| crystal | space group | case | theory | remark | result |
|---|---|---|---|---|---|
| Mg2GeSiN4 | Pc | Bi substituting for Si, 1 in 4 | PBE0@PBE | - | calculated largest gap near EF 1.785 eV; calculated E_LUMO − E_HOMO 1.623 eV; total spin moment ms of the cell 0.999 Bohr magnetons; largest on-site spin moment 0.114 Bohr magnetons |
| rock-salt zirconium mononitride (001) surface | Fm-3m | t_film = 9.1 Å | DFT (PBE) | doubtful: it includes the strain energy of another functional's geometry | specific surface energy 1.4 J/m² |
| orthorhombic IrPtSi2 (100) surface | Pmn21 | t_film = 5.3 Å | DFT (PBEsol) | - | avg. NN distance rNN 2.348 Å; z_max − z_min of the slab's atomic positions 3.394 Å; shortest interatomic distance 2.319 Å |
| orthorhombic Ga3As2Sb | Imm2 | - | PBEsol+D3 | - | atomic volume 25 Å3/atom |
| trigonal Cu2InAlO4 | P-3m1 | neutral O vacancy (next to 3 Al and 1 Cu), 32-atom simulation cell | DFT (PBE) | - | calculated largest gap near EF 0.527 eV; calculated E_LUMO − E_HOMO 0.527 eV |
| monoclinic Al4P2AsSb | Pm | - | revTPSS | - | electron effective mass 0.30 m0 |
| trigonal Pb3S2Se (11-20) surface | P-3m1 | t_film = 8.4 Å | HSE06 hybrid DFT | - | calculated band gap 1.9 eV |
| chalcopyrite lithium indium telluride | I-42d | neutral antisite Te on the In sublattice, 32-atom simulation cell | DFT (PBEsol) | doubtful: the moment doesn't fit the electron count, so bands are partly filled on this k-mesh | total spin moment ms of the cell 0.776 Bohr magnetons; largest on-site spin moment 0.258 Bohr magnetons |
| Ta2AsP | P-6m2 | (11-20) surface, 8.4 Å film | DFT (PBE) | - | E_vac − EF 4.3 eV |
| InGaAl2P4 | Cm | (010) surface, 9.9 Å film | PBE+D3(BJ) | - | conduction band minimum below the vacuum level 4.4 eV |
| tetragonal Cs2NaBiF6 | P4/mmm | neutral Bi self-interstitial, 30-atom host supercell, chemical potentials taken from the elemental phases | PBE+D4 | doubtful: it includes the strain energy of another functional's geometry | formation enthalpy 5.3 eV |
| orthorhombic MoReS2Te2 | Imm2 | Bi incorporated on the Re sublattice, on 1 of 4 sublattice sites | DFT (PBE) | - | density of states within about 0.4 eV of the Fermi energy 0.458 states/eV per atom |